DFT results

rev-vdW-DF2 on r2SCAN+rVV10 geometries predicts that one Kr atom in La2Si2O7 glass (remark: not checked against measurements; a learned potential made the glass; in some cells a lower path may be missing, or the top is approximate, as no saddle converged, or what the saddle joins is unconfirmed, or one of the path's saddles is unconfirmed, so the barrier may be too low, or the energy may include a settling of the glass, or the gas only turns or shifts at the saddle, or counted from a lower form of the glass) has an activation energy for diffusion, from the most stable site to the top of the easiest path through the glass (median of 5 cells) of 2.87 eV.
r2SCAN+rVV10 predicts that one Xe atom in TiSi2O6 glass (remark: not checked against measurements; a learned potential made the glass; in some cells counted from a lower form of the glass) has an activation energy for diffusion, from the most stable site to the top of the easiest path through the glass (median of 5 cells) of 2.93 eV and an activation energy for diffusion with ZPE correction (peak of the most favourable route through the glass, measured from the lowest-energy site, median across 5 cells) of 2.94 eV.
r2SCAN on r2SCAN+rVV10 geometries gives one Kr atom in Al2SiO5 glass (remark: not checked against measurements; a learned potential made the glass; in some cells counted from a lower form of the glass, or one of the path's saddles is unconfirmed, so the barrier may be too low) an activation energy for diffusion, from the most stable site to the top of the easiest path through the glass (median of 5 cells) of 3.53 eV.